At the r2SCAN level, Cd₈SeSTe₆ [Pm] shows a CBM effective mass of 0.10 mₑ.
According to LDA, a neutral B-on-Ni antisite (12-fold site) in Ni6BSi2 [P31m] (27-atom cell) has a mean density of states in a window of roughly ±0.4 eV centred on EF of 0.321 states/eV per atom.
At the r2SCAN level, Hf at the Ta position (HfTa) (site 2 of 4) in TiWTa₄C₆ [P3m1] (1 in 16) shows a unit-cell edge length a of 3.136 Å, a c-axis lattice parameter of 15.33 Å, a doped-site bond distance d_avg, averaged over the 6 nearest neighbours of 2.256 Å and a lattice volume change on a per-atom basis of 0.450 %.
At the LDA level, a neutral Pd vacancy defect (VPd) in a sheet of Pd₂Se₃ (20-atom cell, Pd-rich) (remark: doubtful: it includes the strain energy of another functional's geometry) shows a formation enthalpy of 1.9 eV.
According to PBEsol, the (1 1 0) face of chalcopyrite GaAgS₂ [I4̄2d] (16.0 Å film) has a mean nearest-neighbour distance of 2.313 Å, a slab thickness between the outermost nuclei of 15.00 Å and a minimum atomic pair distance r_min of 2.168 Å.
At the PET-OMat-S (machine-learned potential) level, Ni at the Co position (NiCo) (site 1 of 3) in Al₆Co₅Ru [C2/m] (1 in 15) shows an energy of substitution of -0.1 eV.
At the SevenNet-l3i5 (machine-learned potential) level, Al₄Cu₃Mn [P4/mmm] shows a cell volume per atom of 13 Å3/atom.
According to LDA, the (101) surface of TiRu5Si4 [P4/mmm] (11.5 Å film) has a mean density of states in a window of roughly ±0.2 eV centred on EF of 0.427 states/eV per atom.